DFT results

an isolated pair of neutral Cd and W atoms, lowest electronic state found
functional: scalar-relativistic r2SCAN
highest occupied orbital energy (0.9 Å apart): -4.01 eV
highest occupied orbital energy (1 Å apart): -4.03 eV
highest occupied orbital energy (1.1 Å apart): -5.03 eV
highest occupied orbital energy (1.2 Å apart): -5.07 eV
highest occupied orbital energy (1.3 Å apart): -4.91 eV
highest occupied orbital energy (1.4 Å apart): -4.24 eV

isolated neutral Ti–Tl diatomic system, minimum-energy electronic state among those found
functional: scalar-relativistic r2SCAN
highest occupied orbital energy (0.3 Å apart): -5.39 eV
highest occupied orbital energy (0.35 Å apart): -4.83 eV
highest occupied orbital energy (0.4 Å apart): -2.84 eV
highest occupied orbital energy (0.45 Å apart): -3.41 eV
highest occupied orbital energy (0.5 Å apart): -3.34 eV
highest occupied orbital energy (0.6 Å apart): -3.58 eV

isolated neutral C–Ru diatomic system, minimum-energy electronic state among those found
functional: scalar-relativistic r2SCAN
highest occupied orbital energy (0.45 Å apart): -4.20 eV
highest occupied orbital energy (0.5 Å apart): -4.08 eV
highest occupied orbital energy (0.6 Å apart): -3.93 eV
highest occupied orbital energy (0.7 Å apart): -3.47 eV
highest occupied orbital energy (0.8 Å apart): -3.58 eV
highest occupied orbital energy (0.9 Å apart): -3.57 eV

isolated neutral Li–N diatomic system, minimum-energy electronic state among those found
functional: scalar-relativistic r2SCAN
highest occupied orbital energy (0.25 Å apart): -11.54 eV
highest occupied orbital energy (0.3 Å apart): -11.27 eV
highest occupied orbital energy (0.35 Å apart): -10.97 eV
highest occupied orbital energy (0.4 Å apart): -10.65 eV
highest occupied orbital energy (0.45 Å apart): -10.29 eV
highest occupied orbital energy (0.5 Å apart): -9.92 eV

isolated neutral Ar–Zn diatomic system, minimum-energy electronic state among those found
functional: scalar-relativistic r2SCAN
highest occupied orbital energy (1.8 Å apart): -4.39 eV
highest occupied orbital energy (2 Å apart): -4.72 eV
highest occupied orbital energy (2.2 Å apart): -5.06 eV
highest occupied orbital energy (2.4 Å apart): -5.36 eV
highest occupied orbital energy (2.6 Å apart): -5.61 eV
highest occupied orbital energy (2.8 Å apart): -5.81 eV

isolated neutral Rb–Re diatomic system, minimum-energy electronic state among those found
functional: scalar-relativistic r2SCAN
highest occupied orbital energy (2.4 Å apart): -2.93 eV
highest occupied orbital energy (2.6 Å apart): -2.58 eV
highest occupied orbital energy (2.8 Å apart): -2.29 eV
highest occupied orbital energy (3 Å apart): -2.06 eV

isolated neutral Ga–Au diatomic system, minimum-energy electronic state among those found
functional: scalar-relativistic r2SCAN
highest occupied orbital energy (0.35 Å apart): -3.82 eV
highest occupied orbital energy (0.4 Å apart): -3.89 eV
highest occupied orbital energy (0.45 Å apart): -4.57 eV
highest occupied orbital energy (0.5 Å apart): -4.16 eV
highest occupied orbital energy (0.6 Å apart): -4.12 eV
highest occupied orbital energy (0.7 Å apart): -4.54 eV

isolated neutral Cr–Rh diatomic system, minimum-energy electronic state among those found
functional: scalar-relativistic r2SCAN
highest occupied orbital energy (0.25 Å apart): -2.43 eV
highest occupied orbital energy (0.3 Å apart): -4.10 eV
highest occupied orbital energy (0.35 Å apart): -3.78 eV
highest occupied orbital energy (0.4 Å apart): -3.52 eV
highest occupied orbital energy (0.45 Å apart): -3.53 eV
highest occupied orbital energy (0.5 Å apart): -3.38 eV

isolated neutral Tc–Sn diatomic system, minimum-energy electronic state among those found
functional: scalar-relativistic r2SCAN
highest occupied orbital energy (2.4 Å apart): -4.86 eV

isolated neutral O–P diatomic system, minimum-energy electronic state among those found
functional: scalar-relativistic r2SCAN
highest occupied orbital energy (0.8 Å apart): -3.51 eV
highest occupied orbital energy (0.9 Å apart): -3.35 eV
highest occupied orbital energy (1 Å apart): -3.44 eV
highest occupied orbital energy (1.1 Å apart): -3.66 eV
highest occupied orbital energy (1.2 Å apart): -3.96 eV
highest occupied orbital energy (1.3 Å apart): -4.30 eV

an isolated pair of neutral Ne and Ti atoms, lowest electronic state found
functional: scalar-relativistic r2SCAN
highest occupied orbital energy (2.6 Å apart): -2.71 eV
highest occupied orbital energy (2.8 Å apart): -2.74 eV

isolated neutral Cu–Sn diatomic system, minimum-energy electronic state among those found
functional: scalar-relativistic r2SCAN
highest occupied orbital energy (0.7 Å apart): -5.76 eV
highest occupied orbital energy (0.8 Å apart): -6.52 eV
highest occupied orbital energy (0.9 Å apart): -6.13 eV
highest occupied orbital energy (1 Å apart): -4.99 eV
highest occupied orbital energy (1.1 Å apart): -5.06 eV
highest occupied orbital energy (1.2 Å apart): -5.32 eV

isolated neutral Sc–Sr diatomic system, minimum-energy electronic state among those found
functional: scalar-relativistic r2SCAN
highest occupied orbital energy (0.6 Å apart): -3.90 eV
highest occupied orbital energy (0.7 Å apart): -3.88 eV
highest occupied orbital energy (0.8 Å apart): -3.98 eV
highest occupied orbital energy (0.9 Å apart): -4.42 eV
highest occupied orbital energy (1 Å apart): -4.04 eV
highest occupied orbital energy (1.1 Å apart): -4.21 eV

isolated neutral Xe–Au diatomic system, minimum-energy electronic state among those found
functional: scalar-relativistic r2SCAN
highest occupied orbital energy (0.9 Å apart): -2.64 eV
highest occupied orbital energy (1 Å apart): -2.49 eV
highest occupied orbital energy (1.1 Å apart): -2.66 eV
highest occupied orbital energy (1.2 Å apart): -2.94 eV
highest occupied orbital energy (1.3 Å apart): -3.21 eV
highest occupied orbital energy (1.4 Å apart): -3.44 eV

an isolated pair of neutral Kr and Cs atoms, lowest electronic state found
functional: scalar-relativistic r2SCAN
highest occupied orbital energy (0.3 Å apart): -3.50 eV
highest occupied orbital energy (0.35 Å apart): -2.68 eV
highest occupied orbital energy (0.4 Å apart): -2.51 eV
highest occupied orbital energy (0.45 Å apart): -3.94 eV
highest occupied orbital energy (0.5 Å apart): -3.98 eV
highest occupied orbital energy (0.6 Å apart): -3.42 eV

an isolated pair of neutral He and In atoms, lowest electronic state found
functional: scalar-relativistic r2SCAN
highest occupied orbital energy (0.7 Å apart): -4.55 eV
highest occupied orbital energy (0.8 Å apart): -4.24 eV
highest occupied orbital energy (0.9 Å apart): -3.98 eV
highest occupied orbital energy (1 Å apart): -3.78 eV
highest occupied orbital energy (1.1 Å apart): -3.63 eV
highest occupied orbital energy (1.2 Å apart): -3.51 eV

isolated neutral Mo–Au diatomic system, minimum-energy electronic state among those found
functional: scalar-relativistic r2SCAN
highest occupied orbital energy (2.4 Å apart): -4.86 eV

isolated neutral N–Cs diatomic system, minimum-energy electronic state among those found
functional: scalar-relativistic r2SCAN
highest occupied orbital energy (1.1 Å apart): -5.53 eV
highest occupied orbital energy (1.2 Å apart): -5.40 eV
highest occupied orbital energy (1.3 Å apart): -5.24 eV
highest occupied orbital energy (1.4 Å apart): -5.04 eV
highest occupied orbital energy (1.5 Å apart): -4.84 eV
highest occupied orbital energy (1.6 Å apart): -4.63 eV

an isolated pair of neutral Li and As atoms, lowest electronic state found
functional: scalar-relativistic r2SCAN
highest occupied orbital energy (1.4 Å apart): -5.30 eV
highest occupied orbital energy (1.5 Å apart): -4.60 eV
highest occupied orbital energy (1.6 Å apart): -4.41 eV
highest occupied orbital energy (1.8 Å apart): -4.10 eV
highest occupied orbital energy (2 Å apart): -4.01 eV

isolated neutral Al–Sb diatomic system, minimum-energy electronic state among those found
functional: scalar-relativistic r2SCAN
highest occupied orbital energy (0.2 Å apart): -4.02 eV
highest occupied orbital energy (0.25 Å apart): -4.05 eV
highest occupied orbital energy (0.3 Å apart): -6.31 eV
highest occupied orbital energy (0.35 Å apart): -3.08 eV
highest occupied orbital energy (0.45 Å apart): -1.88 eV
highest occupied orbital energy (0.5 Å apart): -2.24 eV

an isolated pair of neutral As and Sn atoms, lowest electronic state found
functional: scalar-relativistic r2SCAN
highest occupied orbital energy (2.2 Å apart): -5.75 eV

an isolated pair of neutral Ne and W atoms, lowest electronic state found
functional: scalar-relativistic r2SCAN
highest occupied orbital energy (1.2 Å apart): -3.17 eV
highest occupied orbital energy (1.3 Å apart): -3.43 eV
highest occupied orbital energy (1.4 Å apart): -3.87 eV
highest occupied orbital energy (1.5 Å apart): -4.03 eV
highest occupied orbital energy (1.6 Å apart): -4.01 eV
highest occupied orbital energy (1.8 Å apart): -4.04 eV

isolated neutral P–I diatomic system, minimum-energy electronic state among those found
functional: scalar-relativistic r2SCAN
highest occupied orbital energy (0.25 Å apart): -2.81 eV
highest occupied orbital energy (0.3 Å apart): -2.90 eV
highest occupied orbital energy (0.35 Å apart): -2.14 eV
highest occupied orbital energy (0.4 Å apart): -1.29 eV
highest occupied orbital energy (0.45 Å apart): -2.13 eV
highest occupied orbital energy (0.5 Å apart): -3.15 eV

isolated neutral N–Sn diatomic system, minimum-energy electronic state among those found
functional: scalar-relativistic r2SCAN
highest occupied orbital energy (0.45 Å apart): -3.27 eV
highest occupied orbital energy (0.5 Å apart): -3.35 eV
highest occupied orbital energy (0.6 Å apart): -2.78 eV
highest occupied orbital energy (0.7 Å apart): -2.26 eV
highest occupied orbital energy (0.8 Å apart): -1.74 eV
highest occupied orbital energy (0.9 Å apart): -1.96 eV